Simulation summary

With DFT (LDA), we obtain for a (111)-oriented L12 Pd$_{3}$V surface (slab thickness = 8.9 Å) a density of states within about 0.2 eV of the Fermi energy of 1.306 states/eV per atom, a degree of spin polarisation around E$_{F}$ of 62.34 % and a largest single-site spin moment (m$_{max}$) of 1.621 Bohr magnetons.

With HSEsol+SOC, we obtain for HfN$_{3}$NbTi in P3m1 a density of states within about 0.2 eV of the Fermi energy of 0.324 states/eV per atom.

Calculations on the (110) surface of CoPtNi3Al3 in P4mm (10.0 Å film) with r²SCAN+rVV10 yield a density of states within about 0.2 eV of the Fermi energy of 0.622 states/eV per atom.

Calculations on Ga$_{2}$Ir in P$\bar{6}$2m with HISS yield a density of states within about 0.2 eV of the Fermi energy of 0.167 states/eV per atom.

With DFT-HSE06, we obtain for ordered Mg$_{2.5}$Zn$_{0.5}$Ga$_{2}$ in P4/mmm a density of states within about 0.2 eV of the Fermi energy of 0.299 states/eV per atom.

Calculations on a (100)-oriented In$_{3}$ScZr$_{2}$ surface in Cmmm (slab thickness = 13.2 Å) with DFT-PBEsol yield a density of states within about 0.2 eV of the Fermi energy of 0.946 states/eV per atom.

With DFT-HSE06, we obtain for a (11$\bar{2}$0)-oriented AuPt$_{2}$Zn$_{7}$ surface in P3m1 (slab thickness = 6.4 Å) (remark: doubtful) a density of states within about 0.2 eV of the Fermi energy of 0.339 states/eV per atom.

Calculations on the (110) surface of RhAl8 in I4/mmm (11.9 Å film) with DFT-HSE06 yield a density of states within about 0.2 eV of the Fermi energy of 0.442 states/eV per atom.

With WC, we obtain for Nb$_{5}$Ru$_{3}$ in P4/mmm a density of states within about 0.2 eV of the Fermi energy of 1.196 states/eV per atom.

Calculations on a (11$\bar{2}$0)-oriented BaGePtSr surface in R3m (slab thickness = 11.0 Å) with DFT-HSE06 yield a density of states within about 0.2 eV of the Fermi energy of 0.653 states/eV per atom.

With DFT-HSE06, we obtain for a (110)-oriented Sc$_{4}$Y surface in I4/mmm (slab thickness = 4.7 Å) a density of states within about 0.2 eV of the Fermi energy of 1.276 states/eV per atom.

With DFT-HSE06, we obtain for a (100)-oriented SnTiZr surface in I4/mmm (slab thickness = 7.9 Å) a density of states within about 0.2 eV of the Fermi energy of 0.563 states/eV per atom, a degree of spin polarisation around E$_{F}$ of 2.61 % and a largest single-site spin moment (m$_{max}$) of 1.649 Bohr magnetons.

With DFT-r2SCAN, we obtain for a (100)-oriented La$_{2}$PSb$_{2}$Sc$_{2}$ surface in I4/mmm (slab thickness = 4.8 Å) a density of states within about 0.2 eV of the Fermi energy of 1.161 states/eV per atom.

Calculations on a (11$\bar{2}$0)-oriented rhombohedral LaNiO$_{3}$ surface (slab thickness = 5.4 Å) with AM05 yield a density of states within about 0.2 eV of the Fermi energy of 0.455 states/eV per atom, a degree of spin polarisation around E$_{F}$ of -37.47 % and a largest single-site spin moment (m$_{max}$) of 0.733 Bohr magnetons.

With DFT-HSE06, we obtain for a (11$\bar{2}$0)-oriented AsNiPZr$_{2}$ surface in P6$_{3}$/mmc (slab thickness = 3.8 Å) a density of states within about 0.2 eV of the Fermi energy of 0.631 states/eV per atom.

Calculations on a (11$\bar{2}$0)-oriented Ga$_{2}$Ge$_{2}$La surface in P$\bar{3}$m1 (slab thickness = 4.4 Å) with DFT (LDA) (remark: doubtful) yield a density of states within about 0.2 eV of the Fermi energy of 0.357 states/eV per atom.

Calculations on a (110)-oriented Ag$_{4}$InSc$_{5}$ surface in P4/mmm (slab thickness = 9.6 Å) with DFT (LDA) yield a density of states within about 0.2 eV of the Fermi energy of 1.082 states/eV per atom.

Calculations on the (100) surface of PdIn2 in Fddd (8.2 Å film) with vdW-DF-cx yield a density of states within about 0.2 eV of the Fermi energy of 0.403 states/eV per atom.

Calculations on a (11$\bar{2}$0)-oriented Ir$_{3}$Ni surface in P$\bar{6}$m2 (slab thickness = 6.7 Å) with BLYP yield a density of states within about 0.2 eV of the Fermi energy of 1.612 states/eV per atom.

With r²SCAN+SOC, we obtain for the (10-10) surface of Ba2Al in P-62m (22.7 Å film) a density of states within about 0.2 eV of the Fermi energy of 1.038 states/eV per atom.

With DFT (LDA), we obtain for Sr4Mg3Ag in P4/mmm a density of states within about 0.2 eV of the Fermi energy of 0.760 states/eV per atom.

With DFT-r2SCAN, we obtain for the (001) surface of MnPt6Ni5 in P2/m (6.5 Å film) a density of states within about 0.2 eV of the Fermi energy of 0.853 states/eV per atom, a degree of spin polarisation around E$_{F}$ of -60.71 % and a largest single-site spin moment (m$_{max}$) of 3.912 Bohr magnetons.

With mBEEF, we obtain for a (110)-oriented AlMn surface in Pm$\bar{3}$m (slab thickness = 10.3 Å) a density of states within about 0.2 eV of the Fermi energy of 0.532 states/eV per atom, a degree of spin polarisation around E$_{F}$ of -37.02 % and a largest single-site spin moment (m$_{max}$) of 3.850 Bohr magnetons.

With rVV10+SOC, we obtain for alpha-UB2C a density of states within about 0.2 eV of the Fermi energy of 1.432 states/eV per atom.

Calculations on a (010)-oriented Ni$_{5}$Si surface in Cmmm (slab thickness = 15.3 Å) with DFT-HSE06 yield a density of states within about 0.2 eV of the Fermi energy of 0.302 states/eV per atom, a degree of spin polarisation around E$_{F}$ of -15.72 % and a largest single-site spin moment (m$_{max}$) of 0.783 Bohr magnetons.

Calculations on the (101) surface of Ba3Sr4 in I4/mmm (9.5 Å film) with vdW-DF3-opt1 yield a density of states within about 0.2 eV of the Fermi energy of 1.615 states/eV per atom.

Calculations on a (100)-cut slab of Co$_{4}$MnNi$_{4}$ (thickness: approx. 11 Å, indexing: ordered cell, substitution: Fe for outermost Ni) with vdW-DF2 yield a density of states within about 0.2 eV of the Fermi energy of 1.475 states/eV per atom, a degree of spin polarisation around E$_{F}$ of -33.68 % and a largest single-site spin moment (m$_{max}$) of 2.745 Bohr magnetons.

Calculations on a (0001) film of VCo3 (about 14 Å thick, with Fe for the outermost Co) with DFT-PBEsol (remark: doubtful) yield a density of states within about 0.2 eV of the Fermi energy of 1.085 states/eV per atom, a degree of spin polarisation around E$_{F}$ of -9.79 % and a largest single-site spin moment (m$_{max}$) of 1.978 Bohr magnetons.

With DFT-HSE06, we obtain for a (110)-cut slab of CaNbRh$_{2}$ (thickness: approx. 9 Å, indexing: ordered cell, substitution: Sr for outermost Ca) a density of states within about 0.2 eV of the Fermi energy of 0.533 states/eV per atom.

Calculations on a (110)-oriented Ca$_{2}$MgSr$_{2}$ surface in I4/mmm (slab thickness = 11.7 Å) with optB88-vdW yield a density of states within about 0.2 eV of the Fermi energy of 1.055 states/eV per atom.

With DFT (LDA), we obtain for a (100)-oriented LaMgPdSi$_{2}$ surface in I$\bar{4}$m2 (slab thickness = 6.3 Å) a density of states within about 0.2 eV of the Fermi energy of 0.719 states/eV per atom.

Calculations on a (111)-oriented Rh$_{3}$Sn surface in Pm$\bar{3}$m (slab thickness = 11.3 Å) with rev-vdW-DF2 yield a density of states within about 0.2 eV of the Fermi energy of 1.132 states/eV per atom.